Computed values

At the HSE06 level, the (11-20) surface of Ca2LaZn2Ga2 in R-3m (11.1 Å film) shows a computed E_g of 0.00 eV.
At the r2SCAN level, ScTiAg₄ in P4/mmm shows a computed E_g of 0.00 eV.
At the PBEsol level, ZrTaCoSi2 in I-4m2 shows a computed E_g of 0.00 eV.
At the vdW-DF2 level, MgPtIn₄ in I4/mcm shows a computed E_g of 0.00 eV.
According to LDA, the (100) surface of La3Cu2Sn2 in Immm (10.9 Å film) has a computed E_g of 0.00 eV.
At the HSE06 level, the (11-20) surface of MgHf2Ni4Al in P-3m1 (10.3 Å film) shows a computed E_g of 0.00 eV.
At the HSE06 level, the (100) surface of SrZnGa2Sn in Imm2 (8.9 Å film) shows a computed E_g of 0.00 eV.
According to HSEsol, the (10-11) surface of Ru2Pt3 in R-3m (7.0 Å film) has a computed E_g of 0.00 eV.
At the PBEsol level, the (101̄0) surface of Li₃LaAs₂ in P3̄m1 (7.5 Å thin film) shows a computed E_g of 0.50 eV.
At the HSE03 level, the (110) surface of TiNb₂Mo₃ in P4/mmm (6.7 Å thin film) shows a computed E_g of 0.00 eV.
According to HISS+SOC, the (112̄0) surface of InGaP₂ in R3̄m (4.0 Å thin film) has a computed E_g of 1.39 eV. When bulk Ga0.5In0.5P (alloy, F-43m) is measured, the band gap is 1.98 eV.
At the HISS level, the (110) surface of Y₃NbRu₄ in P4/mmm (9.3 Å thin film) shows a computed E_g of 0.00 eV.
According to PBEsol, a slab model of the (110) surface of TiRuRhZn (thickness t ≈ 9 Å) has a computed E_g of 0.00 eV.
According to r2SCAN, Y₂IrNiZn in Imm2 has a computed E_g of 0.00 eV.
According to HSE06+D3(BJ), AlIn₅Ga₂Te₂Se₆ in Pm has a computed E_g of 0.89 eV.
At the SOGGA level, the (100) surface of Sc₃CAs in Cmcm (7.1 Å thin film) shows a computed E_g of 0.00 eV.
At the mBEEF level, a slab model of the (001) surface of YIr₄Ga₆ (thickness: approx. 9 Å, indexing: ordered cell, substitution: Cd for outermost Ga) shows a computed E_g of 0.00 eV.
At the PBEsol level, RbCoBiCl₆ in P312 (remark: doubtful: the gap is so narrow that the bands may be crossed or inverted) shows a computed E_g of 0.04 eV.
According to optB88-vdW, the (0001) surface of D019 WIr3 in P63/mmc (4.4 Å film) has a computed E_g of 0.00 eV.
According to N12-SX, the (010) surface of K₂CaSn₂S₄ in C2/m (6.0 Å thin film) has a computed E_g of 2.65 eV.
According to HSEsol, Au₁₂InSi in R3̄ has a computed E_g of 0.00 eV.
At the HISS level, the (100) surface of La3Pd in Pnma (3.6 Å film) shows a computed E_g of 0.00 eV.
At the rev-vdW-DF2 level, Bi₂Sb₃GaTe₉ in Cm shows a computed E_g of 0.00 eV.
According to r2SCAN+D3(BJ), PtSSe in Cm has a computed E_g of 0.23 eV.
According to r2SCAN, CdZn4O5 in I4/mmm has a computed E_g of 0.50 eV.
At the HSE06 level, the (101̄0) surface of Ta₂Ni₃Zn in P6₃/mmc (12.6 Å thin film) shows a computed E_g of 0.00 eV.
According to WC, the (11-20) surface of TiSiC2 in P3m1 (6.5 Å film) has a computed E_g of 0.76 eV.
According to HSE12, the (101̄0) surface of Ta₂RuN₃ in P6̄2m (13.3 Å thin film) has a computed E_g of 0.00 eV.
At the vdW-DF3-opt1 level, a sheet of GaSnTe in R-3m (2 layers) shows a computed E_g of 0.00 eV.
According to HSE06, Ag2Nb2SeS5 in Cm (remark: doubtful) has a computed E_g of 0.27 eV.
According to HSE06, the (101) surface of Ra₂TeH₂ in I4/mmm (8.5 Å thin film) has a computed E_g of 2.41 eV.
At the HSE06 level, the (10-10) surface of PtAgBi2 in P-3m1 (3.8 Å film) shows a computed E_g of 0.00 eV.